Calculations on AlF3 + BBr3 → AlBrF2 + BBr2F (gas-phase ligand exchange) with ωB97X-D3(BJ) yield a length of the newly formed Al–Br bond in the first product of 2.21 Å, an Al–Br Mayer bond order in the first product (new bond) of 1.27, a q_Al (Hirshfeld, product 1) of 0.71 e, a length of the newly formed B–F bond in the second product of 1.31 Å, a MBO of the newly formed B–F bond in product 2 of 1.29 and a Hirshfeld charge on B in the second product of 0.20 e. With ωB97X-D3(BJ), we obtain for the product complex of the gas-phase ligand exchange SiBr4 + AlI3 → SiBr3I + AlBrI2 (singlet) a r(Al–Br) for the bond made in the reaction of 2.25 Å and a Mayer bond order (MBO) of the Al–Br bond created during the reaction of 1.17.